| Crystal | Space group | Case | Functional | Lowest ω_opt(Γ) (< 0 if imaginary) [cm^-1] |
|---|---|---|---|---|
| wurtzite InP | P63mc | -1.6% uniaxial strain along [1-100] | GFN1-xTB (tight binding) | 45.11 |
| AlGa4As5 | R3m | - | MACE-MPA-0 (machine-learned potential) | 41.72 |
| SiC2 | P-3m1 | under biaxial strain of +1% in the (0001) plane | non-SCC DFTB (tight binding) | 225.1 |
| cubic WO3 | - | under biaxial strain of +1.5% in the (001) plane | GGA-PBEsol | -345.1 |
| Ga2AlNAs2 | P3m1 | - | GGA-PBE | 54.72 |
| ScGaO3 | C2/m | - | SevenNet-l3i5 (machine-learned potential) | 90.94 |
| GeSi2 | P-3m1 | under biaxial strain of +1% in the (0001) plane | GGA-PBEsol | 68.33 |
| KAgCl2 | P-3m1 | - | PET-OMat-S (machine-learned potential) | 47.81 |
| NbRu3O8 | Cmmm | - | SevenNet-l3i5 (machine-learned potential) | 114.8 |
| ZrTi2 | P6/mmm | - | SevenNet-0 (machine-learned potential) | -57.64 |
| HfZrTi2O8 | Cmm2 | - | r²SCAN | 19.13 |
| CoPtNiAl | Pmmm | - | EAM (force field) | 130.7 |